Computed values

When Br_Te (site 1 of 2) in Y8SbTe4Se3 (space group R-3m) (1 in 8) is calculated with r2SCAN meta-GGA, the lattice constant a is 8.458 Å, the mean distance from the doped site to its 6 nearest neighbours is 3.065 Å and the change in volume per atom is -0.733 %. We ran r2SCAN meta-GGA on a 2D form of ScSbSeTe2 and found that its lattice constant a is 4.070 Å, its lattice constant b is 7.438 Å and its height between the outermost atoms is 6.916 Å.